DFT results

At the PET-MAD-S 1.6 (machine-learned potential) level, the (100) surface of Tl2CdGeS4 (I-42m) (3.8 Å film) shows a specific surface energy of 0.3 J m⁻². At the MS0 level, the (110) surface of Nb2Ru3Al (P4/mmm) (8.8 Å film) (remark: doubtful: it includes the strain energy of another functional's geometry) shows a specific surface energy of 2.3 J m⁻². According to HSE06, NbW8 (100) (I4/mmm) (14.3 Å thick layer) (remark: doubtful: it includes the strain energy of another functional's geometry) has a specific surface energy of 4.6 J m⁻². According to LDA, the (110) surface of Hf2MoRu (P4/mmm) (11.4 Å film) (remark: doubtful: it includes the strain energy of another functional's geometry) has a specific surface energy of 2.7 J m⁻². At the r2SCAN level, the (001) surface of YCo4Sn2Ge4 (I-42m) (12.5 Å film) shows a specific surface energy of 1.3 J m⁻². At the HSE12s level, Y6RuSb2 (10-10) (P-62m) (7.0 Å thick layer) (remark: doubtful: it includes the strain energy of another functional's geometry) shows a specific surface energy of 0.9 J m⁻². At the mBEEF level, HfTi2Al2 (100) (P4/mbm) (3.7 Å thick layer) (remark: doubtful: it includes the strain energy of another functional's geometry) shows a specific surface energy of 2.0 J m⁻². According to HSE06, the (010) surface of Y3RhPd2InSn2 (Amm2) (19.9 Å film) (remark: doubtful: it includes the strain energy of another functional's geometry) has a specific surface energy of 1.3 J m⁻². According to r2SCAN, GdNi4As2 (100) (P42/mnm) (14.4 Å thick layer) has a specific surface energy of 1.6 J m⁻². According to PBEsol, the (11-20) surface of Mg4ZnSe5 (R3m) (6.2 Å film) has a specific surface energy of 0.5 J m⁻². According to HSE06, HfTiMoCu (110) (P4mm) (6.9 Å thick layer) (remark: doubtful: it includes the strain energy of another functional's geometry) has a specific surface energy of 2.1 J m⁻². At the r2SCAN level, NbNiSn (110) (F-43m) (12.6 Å thick layer) shows a specific surface energy of 1.4 J m⁻².